monoclinic La₂Pd₂Au₃ in C2/m, No. 12 / PET-OMAD-S (machine-learned potential) (remark: without LO-TO splitting) / top optical phonon 172 cm⁻¹
trigonal Cs₂TcF₆ in P3̄m1, No. 164, potassium-on-cesium substitution (K_{Cs}), 25% K substitution / DFT (r2SCAN) / lattice constant a 6.150 Å / lattice constant c 4.909 Å / mean distance from the doped site to its 12 nearest neighbours 3.070 Å / change in volume per atom -4.420 %
triclinic CsRbBi₂O₅ in P1, No. 1 / DFT (PBEsol) (remark: doubtful: the cell and its end members may not have kept one structure) / energy of mixing from Cs2Bi2O5 and Rb2Bi2O5 in the P1 structure 6.572 meV/atom
tetragonal AgIn₅(1 1 0) slab in P4/mmm, No. 123, 9.2 Å slab / r2SCAN+rVV10 (remark: doubtful) / density of states within about 0.2 eV of the Fermi level 0.416 states/eV per atom
trigonal TaSi₂ in P3₁12, No. 151, palladium-on-tantalum substitution (Pd_{Ta}), 1 of 9 replaced / DFT (PBEsol) / density of states within about 0.4 eV of the Fermi level 0.304 states/eV per atom
tetragonal Hf₄GeSi(1 0 1) slab in P4/mcc, No. 124, 10.2 Å slab / DFT (r2SCAN) / calculated band gap 0.00 eV
monoclinic Mo₂Se₃Te in Pm, No. 6, isolated sheet, layer number N = 1 / r2SCAN+rVV10 / energy of formation -0.50 eV per atom
Na2TiGeO5 in P4/nmm / HISS / calculated widest gap near the Fermi level 6.382 eV / calculated gap between filled and empty levels 6.382 eV
tetragonal NpIr₂Si₂ in P4/nmm, No. 129 / DFT (LDA) (remark: not the ground state) / density of states within about 0.2 eV of the Fermi level 2.278 states/eV per atom / spin polarisation near the Fermi level 78.58 % / largest spin moment on one atom 3.282 μB
orthorhombic Ta₃B₄ in Immm, No. 71, lead-on-tantalum substitution (Pb_{Ta}) (7-fold site), 1 of 15 replaced / BEEF-vdW (remark: doubtful: it includes the strain energy of another functional's geometry) / substitution energy 7.26 eV
Zr5GeSb3 in P63/mcm / TM / density of states within about 0.4 eV of the Fermi level 0.479 states/eV per atom
rhombohedral Ti₃Mo₃Al₂ in R32, No. 155, neutral carbon at an interstitial site (Cᵢ), vs. pure elements, 32 atoms/cell / hybrid DFT (HSE06) (remark: doubtful: it includes the strain energy of another functional's geometry) / defect formation energy 0.69 eV
Ir12CoNi2 in I4/m / DFT (r2SCAN) / volume 13.7 Å³ per atom
ZrTiV2Si8 in P1, neutral V vacancy (10-fold site), 36-atom cell, from the pure elements / hybrid DFT (HSE06) (remark: doubtful: it includes the strain energy of another functional's geometry) / defect formation energy 1.62 eV
tetragonal TiAl₃ in I4/mmm, No. 139, scandium-on-aluminum substitution (Sc_{Al}) (site 2 of 5), 4.17% Sc substitution / DFT (r2SCAN) / lattice constant a 3.881 Å / lattice constant c 33.83 Å / mean distance from the doped site to its 12 nearest neighbours 2.867 Å / change in volume per atom 2.163 %
Sc2Pt5Ge in Pbam, Zr substituting for Sc, 1 in 8 / hybrid DFT (HSE06) / substitution energy 0.84 eV